DFT results

BEEF-vdW on rev-vdW-DF2 geometries gives an ordered monolayer of the alcohol C8H18O (R-OH → RO* + H*, R = octyl, H* on a surface anion) on bare tetragonal SrTiO3(001), SrO-ended (remark: not checked against measurements; a small difference, which magnifies errors) a ΔE_rxn per additional molecule for a coverage change from 3.30 to 4.95 nm⁻² (exothermic if negative) of -1.3 eV.

BEEF-vdW on rev-vdW-DF2 geometries predicts that an ordered monolayer of the thiol C6H6S (R-SH → RS* + H*, R = phenyl, H* on a surface anion) on pristine anatase TiO2(101) (remark: not checked against measurements; a small difference, which magnifies errors; at one density or more, not every molecule is bonded to the surface; at one density or more, protons moved, so the layer isn't quite the equation's product) has a ΔE_rxn per additional molecule for a coverage change from 3.45 to 5.17 nm⁻² (exothermic if negative) of 0.2 eV.

r2SCAN+rVV10 on rev-vdW-DF2 geometries predicts that an ordered monolayer of the phosphonic acid C12H11O3P (R-PO(OH)2 → RPO3H* + ½ H2, R = biphenyl-4-yl) on bare Pt(111) (remark: not checked against measurements; a small difference, which magnifies errors) has a ΔE_rxn per additional molecule for a coverage change from 3.75 to 4.28 nm⁻² (exothermic if negative) of -1.9 eV.

r2SCAN+rVV10 on rev-vdW-DF2 geometries gives an ordered monolayer of the alkene C10H20 (C-H* + R-CH=CH2 → C-CH2CH2R*, R = octyl) on diamond(111), with one H on each top C atom (remark: not checked against measurements; a small difference, which magnifies errors) a ΔE_rxn per additional molecule for a coverage change from 3.65 to 4.56 nm⁻² (exothermic if negative) of -1.6 eV and a ΔE_rxn per additional molecule for a coverage change from 4.56 to 5.21 nm⁻² (exothermic if negative) of -0.8 eV.

rev-vdW-DF2 predicts that an ordered monolayer of the thiol C6HF5S (R-SH → RS* + H*, R = pentafluorophenyl, H* on a surface anion) on bare AlN(10-10) (remark: not checked against measurements; a small difference, which magnifies errors) has a ΔE_rxn per additional molecule for a coverage change from 2.59 to 3.24 nm⁻² (exothermic if negative) of -3.5 eV and a ΔE_rxn per additional molecule for a coverage change from 3.24 to 4.32 nm⁻² (exothermic if negative) of -1.9 eV.

r2SCAN+rVV10 on rev-vdW-DF2 geometries predicts that an ordered monolayer of the amine C12H27N (R-NH2 → RNH2*, R = dodecyl) on clean rutile SnO2(110) (remark: not checked against measurements; sensitive to the slab's thickness; a small difference, which magnifies errors; at one density or more, not every molecule is bonded to the surface) has a ΔE_rxn per additional molecule for a coverage change from 3.11 to 4.66 nm⁻² (exothermic if negative) of -1.3 eV.

r2SCAN+rVV10 on rev-vdW-DF2 geometries gives an ordered monolayer of the alkyne C20H38 (R-C≡CH → RCC* + ½ H2, R = octadecyl) on clean TiN(100) surface (remark: not checked against measurements; a small difference, which magnifies errors) a ΔE_rxn per additional molecule for a coverage change from 3.20 to 3.74 nm⁻² (exothermic if negative) of -1.8 eV and a ΔE_rxn per additional molecule for a coverage change from 3.74 to 4.48 nm⁻² (exothermic if negative) of -1.8 eV.

rev-vdW-DF2 gives an ordered monolayer of the thiol C2H6S (R-SH → RS* + ½ H2, R = ethyl) on bare RuAl(110) (remark: not checked against measurements; r2SCAN+rVV10's magnetism here may be an artefact; a small difference, which magnifies errors) a ΔE_rxn per additional molecule for a coverage change from 3.19 to 3.99 nm⁻² (exothermic if negative) of -2.6 eV and a ΔE_rxn per additional molecule for a coverage change from 3.99 to 5.32 nm⁻² (exothermic if negative) of -1.7 eV.

BEEF-vdW on rev-vdW-DF2 geometries predicts that an ordered monolayer of C6H6O (R-OH → RO* + ½ H2, R = phenyl) on bare Rh(111) (remark: not checked against measurements; a small difference, which magnifies errors; at one density or more, a ring has leant over, and binds through its carbons) has a ΔE_rxn per additional molecule for a coverage change from 3.22 to 4.02 nm⁻² (exothermic if negative) of -1.1 eV and a ΔE_rxn per additional molecule for a coverage change from 4.02 to 4.60 nm⁻² (exothermic if negative) of 3.1 eV.

BEEF-vdW on rev-vdW-DF2 geometries predicts that an ordered monolayer of the phosphonic acid C18H39O3P (R-PO(OH)2 → RPO3H* + H*, R = octadecyl, H* on a surface anion) on clean rutile GeO2(110) (remark: not checked against measurements; sensitive to the slab's thickness; a small difference, which magnifies errors; at one density or more, protons moved, so the layer isn't quite the equation's product) has a ΔE_rxn per additional molecule for a coverage change from 2.80 to 3.74 nm⁻² (exothermic if negative) of -1.8 eV.

optB88-vdW on rev-vdW-DF2 geometries gives an ordered monolayer of the carboxylic acid C7H5F9O2 (R-COOH → RCOO* + ½ H2, R = 1H,1H,2H,2H-perfluorohexyl) on bare Co(0001) substrate (remark: not checked against measurements; a small difference, which magnifies errors) a ΔE_rxn per additional molecule for a coverage change from 2.72 to 3.17 nm⁻² (exothermic if negative) of -2.5 eV and a ΔE_rxn per additional molecule for a coverage change from 3.17 to 3.81 nm⁻² (exothermic if negative) of -1.7 eV.

BEEF-vdW on rev-vdW-DF2 geometries predicts that an ordered monolayer of the phosphonic acid C6H7O3P (R-PO(OH)2 → RPO3H* + H*, R = phenyl, H* on a surface anion) on clean GaN(10-10) surface (remark: not checked against measurements; a small difference, which magnifies errors; at one density or more, protons moved, so the layer isn't quite the equation's product) has a ΔE_rxn per additional molecule for a coverage change from 2.43 to 3.04 nm⁻² (exothermic if negative) of -5.5 eV and a ΔE_rxn per additional molecule for a coverage change from 3.04 to 4.06 nm⁻² (exothermic if negative) of -1.4 eV.

optB88-vdW on rev-vdW-DF2 geometries predicts that an ordered monolayer of the carboxylic acid C7H6O2 (R-COOH → RCOO* + ½ H2, R = phenyl) on bare Ta(110) substrate (remark: not checked against measurements; a small difference, which magnifies errors; at one density or more, a carboxylate has bent over, and binds through its carbon too) has a ΔE_rxn per additional molecule for a coverage change from 3.72 to 4.35 nm⁻² (exothermic if negative) of -3.4 eV and a ΔE_rxn per additional molecule for a coverage change from 4.35 to 5.21 nm⁻² (exothermic if negative) of -1.1 eV.

BEEF-vdW on rev-vdW-DF2 geometries gives an ordered monolayer of the thiol C12H26S (R-SH → RS* + ½ H2, R = dodecyl) on bare CoSi2(111), ending in a Si-Co-Si trilayer (remark: not checked against measurements; a small difference, which magnifies errors) a ΔE_rxn per additional molecule for a coverage change from 3.28 to 4.10 nm⁻² (exothermic if negative) of -0.8 eV and a ΔE_rxn per additional molecule for a coverage change from 4.10 to 5.47 nm⁻² (exothermic if negative) of 3.4 eV.